{"formula": "the sublimation 1/2 Cd2(S2CNEt2)4(s) → CdC10H20N2S4(g)", "case": "molecular crystal, space group P21/c, 2 formula units per primitive cell", "xc": "r2SCAN-D4//rev-vdW-DF2", "remark": "the same calculation in rev-vdW-DF2 missed its lab check on differences between like compounds", "ΔE_sub (static, no vibrations) [kJ mol⁻¹]": 157.3, "solid-to-gas enthalpy change at 298 K [kJ mol⁻¹]": 153.7}
{"formula": "the sublimation 1/2 Al2(C4H7O3)2(Me)4(s) → AlC6H13O3(g) (C4H7O3 has SMILES COC(=O)C(C)[O-])", "case": "molecular crystal, space group P21/c, 2 formula units per primitive cell, hypothetical packing copied from the Ga analogue", "xc": "r2SCAN+rVV10//rev-vdW-DF2", "remark": "the same calculation in rev-vdW-DF2 missed its lab check on differences between like compounds", "ΔE_sub (static, no vibrations) [kJ mol⁻¹]": 152.4, "solid-to-gas enthalpy change at 298 K [kJ mol⁻¹]": 145.3}
{"formula": "solid Ga2(C4H10N2O2)(iPr)4 (C4H10N2O2 has SMILES CN([O-])CCN(C)[O-])", "case": "molecular crystal, space group P-1, 2 formula units per primitive cell", "xc": "r2SCAN+rVV10//rev-vdW-DF2", "remark": "the same calculation in rev-vdW-DF2 missed its lab check on differences between like compounds", "ΔE_sub (static, no vibrations) [kJ mol⁻¹]": 139.2, "Δ_subH at 298 K (approximated by static Δ_subE − 2RT) [kJ mol⁻¹]": 134.3}
{"formula": "sublimation Ga2(OtBu)6(s) → Ga2(OtBu)6(g)", "case": "molecular crystal, space group P-1, 1 formula unit per primitive cell, hypothetical packing copied from the In analogue, an ordered model of a disordered crystal", "xc": "r2SCAN-D4//rev-vdW-DF2", "remark": "the same calculation in rev-vdW-DF2 missed its lab check on differences between like compounds", "ΔE_sub (static, no vibrations) [kJ mol⁻¹]": 123.8, "solid-to-gas enthalpy change at 298 K [kJ mol⁻¹]": 120.5, "DFT-D4 dispersion term in the electronic sublimation energy [kJ mol⁻¹]": 95.1}
{"formula": "Mn(C5H5)(CO)3(s)", "case": "molecular crystal, space group P21/c, 4 formula units per primitive cell", "xc": "PBE0-D4//rev-vdW-DF2", "remark": "the same calculation in rev-vdW-DF2 missed its lab check on differences between like compounds", "ΔE_sub (static, no vibrations) [kJ mol⁻¹]": 75.4, "solid-to-gas enthalpy change at 298 K [kJ mol⁻¹]": 68.9, "DFT-D4 dispersion term in the electronic sublimation energy [kJ mol⁻¹]": 73.1}
{"formula": "solid Ru(tmeda)(acac)2", "case": "molecular crystal, space group P-1, 2 formula units per primitive cell", "xc": "rev-vdW-DF2", "remark": "this method missed its lab check on differences between like compounds; this functional's sublimation energies depend on the pseudopotentials", "ΔE_sub (static, no vibrations) [kJ mol⁻¹]": 131.5, "Δ_subH at 298 K (approximated by static Δ_subE − 2RT) [kJ mol⁻¹]": 126.5, "ΔE (crystal → unrelaxed gas-phase molecules) [kJ mol⁻¹]": 138.0, "molecular relaxation energy (gas-phase minimum minus isolated molecule at its crystal geometry) [kJ mol⁻¹]": -6.6}
{"formula": "crystalline In(acac)3", "case": "molecular crystal, space group P21/c, 4 formula units per primitive cell, hypothetical packing copied from the Cr analogue", "xc": "PBE0-D4//rev-vdW-DF2", "remark": "the same calculation in rev-vdW-DF2 missed its lab check on differences between like compounds", "ΔE_sub (static, no vibrations) [kJ mol⁻¹]": 128.2, "solid-to-gas enthalpy change at 298 K [kJ mol⁻¹]": 123.9, "DFT-D4 dispersion term in the electronic sublimation energy [kJ mol⁻¹]": 136.6}
{"formula": "solid C6H20N4Si (SMILES CN(C)N[Si](C)(C)NN(C)C)", "case": "molecular crystal, space group P-1, 2 formula units per primitive cell", "xc": "r2SCAN+rVV10//rev-vdW-DF2", "remark": "the same calculation in rev-vdW-DF2 missed its lab check on differences between like compounds", "ΔE_sub (static, no vibrations) [kJ mol⁻¹]": 96.9, "solid-to-gas enthalpy change at 298 K [kJ mol⁻¹]": 90.2}